Calculated properties

| Crystal | Symmetry | Case | Method | Calculated absorber energy bandgap (Eg) in the photodiode [eV] |
|---|---|---|---|---|
| monoclinic Pb₃WO₆ | C2/c | - | HSE06, with r2SCAN's spin-orbit correction | 3.32 |
| rhombohedral CaGa₂I₆ | R3 | - | HSE06, with r2SCAN's spin-orbit correction | 3.22 |
| scheelite-type BaWO4 | I41/a | - | HSE06, with r2SCAN's spin-orbit correction | 6.29 |
| zinc monoselenide (ZnSe) | - | - | HSE06, with r2SCAN's spin-orbit correction | 2.36 |
| orthorhombic antimony(III) selenide | - | - | HSE06, with r2SCAN's spin-orbit correction | 1.32 |
| tetragonal ordered Hg₀.₇₅Zn₀.₂₅S | I4̄2m | wavelength: 355, thickness: 2000, diameter: 50, bias: 3, gap: HSE06, bands: semilocal | HSE06, with r2SCAN's spin-orbit correction | 0.98 |
| tetragonal BaO2 | I4/mmm | - | HSE06, with r2SCAN's spin-orbit correction | 3.81 |
| AgBiP2Se6 | R-3 | - | HSE06, with r2SCAN's spin-orbit correction | 1.67 |